| compound | case | functional | remark | thermochemical threshold energy at 0 K [eV] |
|---|---|---|---|---|
| the gas-phase dissociative ionization e⁻ + Sc(NHMe)3 → Sc(NHMe)2⁺ + NHMe + 2 e⁻ | - | B2GP-PLYP-D3(BJ)//ωB97X-D3(BJ) | not checked against measurements | 9.53 |
| gas-phase dissociative ionization e⁻ + TeCl(NHtBu) → Te(NHtBu)⁺ + Cl + 2 e⁻ | - | PBE0-D3(BJ)//ωB97X-D3(BJ) | not checked against measurements; a ground state's spin is unsure | 10.24 |
| gas-phase dissociative electron attachment e⁻ + ScH(iPr)2 → Sc(iPr)2⁻ (rearranged) + H | - | r2SCAN-D4//ωB97X-D3(BJ) | not checked against measurements | 2.55 |
| the gas-phase dissociative ionization e⁻ + ScEt3 → ScEt2 + C2H5⁺ + 2 e⁻ | - | PBE0-D3(BJ)//ωB97X-D3(BJ) | not checked against measurements | 10.93 |
| gas-phase dissociative ionization e⁻ + CuCp(CO) → Cu(CO)⁺ + Cp + 2 e⁻ | - | CCSD(T)//ωB97X-D3(BJ) | not checked against measurements; a large triples correction | 10.77 |
| gas-phase dissociative electron attachment e⁻ + GeMe3(dmp) → GeMe2(dmp) + CH3⁻ | dmp: 3-dimethylaminopropyl | ωB97M-V//ωB97X-D3(BJ) | not checked against measurements | 3.35 |
| gas-phase dissociative ionization e⁻ + GeCl2(NMe2) → GeCl2⁺ + NMe2 + 2 e⁻ | - | CCSD(T)//ωB97X-D3(BJ) | not checked against measurements | 11.45 |
| gas-phase dissociative electron attachment e⁻ + SbMe2(NHtBu) → SbMe(NHtBu) + CH3⁻ | - | CCSD(T)//ωB97X-D3(BJ) | not checked against measurements | 2.39 |
| gas-phase reaction Co(CO)(NO)(pyridine) + e⁻ → Co(CO)(NO)⁻ + pyridine⁺ + e⁻ | py: pyridine | ωB97M-V//ωB97X-D3(BJ) | not checked against measurements; spin-contaminated | 8.88 |
| gas-phase dissociative ionization e⁻ + Fe(cod) → Fe + cod⁺ + 2 e⁻ | cod: 1,5-cyclooctadiene | r2SCAN-D4//ωB97X-D3(BJ) | not checked against measurements | 10.15 |
| gas-phase dissociative electron attachment e⁻ + SbH2(NHtBu) → SbH(NHtBu)⁻ + H | - | PBE0-D3(BJ)//ωB97X-D3(BJ) | not checked against measurements | 1.49 |
| gas-phase dissociative ionization e⁻ + SnCl2(PMe3) → SnCl2 + PMe3⁺ + 2 e⁻ | - | CCSD(T)//ωB97X-D3(BJ) | not checked against measurements | 8.92 |